First-principles data

When an O vacancy with added NH near the interface of SiO2 on the polar faces of 4H-SiC (model 3) (0.8 Å into the amorphous SiO2 from interface 1, the Si face, (0001), of 4H-SiC against SiO2) is calculated with DFT-HSE06 (remark: one site in one model), the net spin moment of the cell at charge 0 is 0.00 μB.